- InGaZnO4 (space group P2/m), Al on Ga's site next to N on O's site, Ga and Zn ordered in rows, charge +2, spin 1/2, on the O site with 2 Ga and 2 Zn at a mean 1.99 Å, about Cs symmetry, nucleus: Al with 4 O at 1.76 to 2.04 Å and 1 N at 1.85 Å, part of the defect, 1.85 Å from the atom with the most spin: r2SCAN on HSE06 geometries spin density integrated over the atom's Voronoi cell 0.000 electrons